Computed values

Within GFN1-xTB (tight binding), NaLiAg6I8 [F-43m] is found to have a hole mass (harmonic mean over directions) of 0.727 m_e, a shear modulus (Hill average) of 7.85 GPa, a Young's modulus (Hill average) of 21.93 GPa, a highest zone-centre vibration of the computed cell of 324.3 cm⁻¹ and an energy of mixing from LiAg3I4 and NaAg3I4 in the P-43m structure of 2.438 meV/atom.
Bi4Sb4Se5STe6 [Pm] was studied in DFT-LDA (remark: doubtful: the gap is so narrow that the bands may be inverted), where its hole mass (harmonic mean over directions) equals 0.195 m_e.
Sc2In2AlN5 [Imm2] was studied in DFT (PBE), where its hole mass (harmonic mean over directions) equals 0.486 m_e.
Within DFT (PBEsol), Zn4S3Te [P3m1] (remark: doubtful: the gap is so narrow that the bands may be inverted) is found to have a hole mass (harmonic mean over directions) of 0.237 m_e.